* aluminum antimonide, neutral Li in an interstitial position (Li_i), 32-atom cell, Sb-rich growth conditions: PET-OMat-S (machine-learned potential) energy of formation -0.29 eV
* trigonal InAl5As6 in P-3m1, neutral As vacancy (V_As) (site 3 of 3), 36-atom host supercell, chemical potentials taken from the elemental phases: PET-MAD-S 1.6 (machine-learned potential) energy of formation 1.63 eV
* ZnSnPAs in R3m, neutral Zn-on-Sn antisite, 28-atom cell, from the pure elements: PBE energy of formation 0.08 eV
* tetragonal ZrRuNiSi2 in I-4m2, neutral Si vacancy (V_Si), 25-atom host supercell, chemical potentials taken from the elemental phases: PET-OMat-S (machine-learned potential) energy of formation 2.86 eV
* trigonal GaAlP2 in P3m1, neutral P on the Ga site (P_Ga), 36-atom host supercell, chemical potentials taken from the elemental phases: WC (remark: doubtful: it includes the strain energy of another functional's geometry) energy of formation 2.41 eV
* tetragonal Ge2SiN4 in I-42d, neutral Ge vacancy (V_Ge), 28-atom host supercell, chemical potentials taken from the elemental phases: PBE energy of formation 7.77 eV
* monoclinic Ga5PAs4 in Cm, neutral As vacancy (V_As) (site 1 of 4), 30-atom host supercell, chemical potentials taken from the elemental phases: r²SCAN energy of formation 3.67 eV
* WMoTe4 in P-6m2, neutral Li interstitial, 24-atom cell, from the pure elements: vdW-DF (remark: doubtful: it includes the strain energy of another functional's geometry) energy of formation 0.38 eV
* AlGaO3 in R3c, neutral Ga-on-Al antisite, 40-atom cell, from the pure elements: PBE (remark: doubtful: it includes the strain energy of another functional's geometry) energy of formation 3.31 eV
* orthorhombic molybdic oxide in Pnna, neutral native O interstitial (O_i), 32-atom cell, Mo-rich growth conditions: PET-MAD-S 1.6 (machine-learned potential) energy of formation 4.38 eV
* Pt in Fm-3m, neutral H interstitial, 27-atom cell, from the pure elements: PBEsol energy of formation 0.48 eV
* hexagonal WMo3N4 in P-6m2, neutral N vacancy (V_N) (next to 6 Mo), 32-atom host supercell, chemical potentials taken from the elemental phases: RPBE (remark: doubtful: it includes the strain energy of another functional's geometry) energy of formation 1.27 eV
* Ga4AlAs2Sb3 in R3m, neutral Ga vacancy (site 1 of 4), 30-atom cell, from the pure elements: optB88-vdW (remark: doubtful: it includes the strain energy of another functional's geometry) energy of formation 2.20 eV
* hexagonal WSeTe in P63mc, neutral Te on the Se site (Te_Se), 24-atom host supercell, chemical potentials taken from the elemental phases: PET-MAD-S 1.6+D3(BJ) (machine-learned potential) energy of formation 0.78 eV
* orthorhombic Hf2ZrNbO8 in Amm2, neutral native Nb interstitial (Nb_i), 24-atom host supercell, chemical potentials taken from the elemental phases: PBEsol (remark: doubtful) energy of formation 3.67 eV
* hexagonal niobium(IV) carbide in P63/mmc, neutral H in an interstitial position (H_i), 36-atom cell, Nb-rich growth conditions: r²SCAN (remark: doubtful: it includes the strain energy of another functional's geometry) energy of formation 0.96 eV
* H2Al2SO3, neutral Al vacancy (V_Al) (4-fold site) in a sheet, 32-atom host supercell, chemical potentials taken from the elemental phases: PBE+D3(BJ) (remark: doubtful: it includes the strain energy of another functional's geometry) energy of formation 6.40 eV
* tetragonal LaSbTe in P4/nmm, neutral La vacancy (V_La), 24-atom host supercell, chemical potentials taken from the elemental phases: r²SCAN energy of formation 6.84 eV
* B2 ruthenium aluminide in Pm-3m, neutral Al on the Ru site (Al_Ru), 32-atom cell, Al-rich growth conditions: r²SCAN energy of formation -1.40 eV
* orthorhombic TiIrO4 in Cmmm, neutral Ti on the Ir site (Ti_Ir), 24-atom host supercell, chemical potentials taken from the elemental phases: SevenNet-0 (machine-learned potential) energy of formation -7.03 eV
* Ga2AlN3 in Cmc21, neutral N vacancy (site 2 of 3), 24-atom cell, from the pure elements: WC (remark: doubtful: it includes the strain energy of another functional's geometry) energy of formation 4.40 eV
* rhombohedral Ga2AsBi in R3m, neutral native Ga interstitial (Ga_i), 28-atom host supercell, chemical potentials taken from the elemental phases: PET-MAD-S 1.6 (machine-learned potential) energy of formation 1.59 eV
* tetragonal Ir2Pd in I4/mmm, neutral Pd vacancy (V_Pd), 27-atom cell, Pd-rich growth conditions: SevenNet-0 (machine-learned potential) energy of formation 0.88 eV
* orthorhombic HfTa2ZrSi4 in Pmm2, neutral Ta on the Zr site (Ta_Zr), 32-atom host supercell, chemical potentials taken from the elemental phases: PET-OMAD-S (machine-learned potential) energy of formation 0.34 eV